DFT results

Within r2SCAN meta-GGA, Ni substituting for Si in Zn2SiO4-V (Imma) (1 in 4) is found to have a substitution energy of 7.4 eV.

The point defect Ni_{Zn} in cubic ZnY₄Se₃ (#221) (1 in 4) was studied in HSE06 hybrid DFT (remark: doubtful: it includes the strain energy of another functional's geometry), where its substitution energy equals 0.7 eV.

The point defect Ge_{Si} in hexagonal GaTi₆Si (#187) (1 in 6) was studied in SevenNet-l3i5 (machine-learned potential), where its substitution energy equals 0.0 eV.

Rb substituting for K in K2NaZnF6 (I4/m) (1 in 6) was studied in PET-OMAD-S (machine-learned potential), where its substitution energy equals 0.0 eV.

The point defect Mo_{Ga} (site 2 of 2) in monoclinic Ga₄CaO₇ (#15) (1 in 16) was studied in HSE06 hybrid DFT, where its substitution energy equals 3.1 eV.

Al substituting for Ni (next to 5 Ge, 3 Ni, 1 Pd and 1 Si) in Pd4Ni4Ge5Si3 (Pm) (1 in 8) was studied in GGA-PBEsol, where its substitution energy equals 1.5 eV.

Pb substituting for Nb in NbB2 (P-3m1) (1 in 18) was studied in OFR2 (remark: doubtful: it includes the strain energy of another functional's geometry), where its substitution energy equals 8.0 eV.

Within r2SCAN+rVV10, the point defect As_{Si} in trigonal AlCo₂Si₂ (#164) (1 in 18) is found to have a substitution energy of 1.0 eV.

Within PET-MAD-S 1.6 (machine-learned potential), the point defect Al_{Ga} in cubic GaTa₄Te₄Se₄ (#216) (1 in 4) is found to have a substitution energy of -0.3 eV.

The point defect B_{C} (site 2 of 3) in trigonal GeSi₅C₅Sn (#143) (1 in 30) was studied in MACE-MPA-0 (machine-learned potential), where its substitution energy equals 0.2 eV.

Within HSE06 hybrid DFT, the point defect Ge_{C} (next to 2 Hf and 4 Ti) in monoclinic Hf₂Ti₃C₂N₃ (#5) (1 in 10) (remark: doubtful: it includes the strain energy of another functional's geometry) is found to have a substitution energy of 4.3 eV.

Within r2SCAN+D3(BJ)-ATM, the point defect C_{N} (next to 1 In, 2 Sc and 3 Y) in monoclinic In₂Sc₃Y₃N₈ (#10) (1 in 16) is found to have a substitution energy of 4.0 eV.

Within r2SCAN meta-GGA, the point defect In_{Au} (8-fold site) in tetragonal Au₆Mg (#123) (1 in 24) is found to have a substitution energy of -0.7 eV.

Mo substituting for Zr in Zr3O (P6322) (1 in 18) was studied in PET-OMAD-S (machine-learned potential), where its substitution energy equals 1.7 eV.

Sn substituting for Ni in Ni (Fm-3m) (1 in 27) was studied in DFT-LDA, where its substitution energy equals -0.3 eV.

Within DFT-LDA, the point defect Ge_{Si} in tetragonal Fe₂CaSi₂ (#139) (1 in 10) (remark: doubtful: it includes the strain energy of another functional's geometry) is found to have a substitution energy of 0.3 eV.

The point defect Zn_{Mg} in tetragonal NiSc₂Mg (#123) (1 in 8) was studied in GGA-PBEsol, where its substitution energy equals -0.3 eV.

The point defect P_{S} (site 3 of 6) in monoclinic InBi₃S₆ (#8) (1 in 18) was studied in rVV10, where its substitution energy equals 1.9 eV.

Within r2SCAN meta-GGA, the point defect Ti_{Mo} in A15 AlMo₃ (#223) (1 in 24) is found to have a substitution energy of -0.4 eV.

Within r2SCAN meta-GGA, As substituting for S (site 3 of 4) in HgZn3S4 (Pm) (1 in 16) is found to have a substitution energy of 2.7 eV.

Within r2SCAN meta-GGA, Au substituting for Ag in MgAg2In (Fm-3m) (1 in 16) is found to have a substitution energy of -0.6 eV.

Within PET-MAD-S 1.6 (machine-learned potential), the point defect Br_{Se} (5-fold site) in orthorhombic AgYSrSe₃ (#63) (1 in 18) is found to have a substitution energy of 0.0 eV.

Pb substituting for Al (next to 6 Al, 2 Pt and 6 Rh) in Rh5PtAl6 (C2/m) (1 in 18) was studied in optB88-vdW (remark: doubtful: it includes the strain energy of another functional's geometry), where its substitution energy equals 4.2 eV.

B substituting for N (next to 2 Hf, 2 Nb and 2 Ti) in HfTi2NbN4 (Cmmm) (1 in 16) was studied in HSE06 hybrid DFT, where its substitution energy equals 1.7 eV.

Within r2SCAN meta-GGA, In substituting for Mg in MgYAu2 (Fm-3m) (1 in 8) is found to have a substitution energy of 0.0 eV.

Within MACE-MPA-0 (machine-learned potential), the point defect As_{Cu} in L12 Cu₃Pd (#221) (1 in 24) is found to have a substitution energy of 0.0 eV.

Within r2SCAN+rVV10, Bi substituting for Sn in SnGe5SeTe5 (Pm) (1 in 4) (remark: doubtful: it includes the strain energy of another functional's geometry) is found to have a substitution energy of 0.8 eV.

The point defect Ge_{As} (site 2 of 2) in tetragonal Ni₄Ti₃As₄ (#121) (1 in 12) was studied in GGA-PBEsol, where its substitution energy equals 0.9 eV.

The point defect Sb_{Te} (site 5 of 5) in trigonal Zn₈Se₃Te₅ (#156) (1 in 15) was studied in GGA-PBEsol, where its substitution energy equals 1.5 eV.

The point defect Hf_{Zr} in cubic V₄NbZr (#216) (1 in 4) was studied in r2SCAN meta-GGA, where its substitution energy equals -0.2 eV.

Within GGA-PBEsol, the point defect As_{Se} in monoclinic HgAg₂SiS₂Se₂ (#5) (1 in 8) is found to have a substitution energy of 1.1 eV.

The point defect In_{Cd} (site 1 of 5) in monoclinic Cd₅STe₄ (#8) (1 in 15) was studied in GGA-PBEsol (remark: doubtful), where its substitution energy equals 0.7 eV.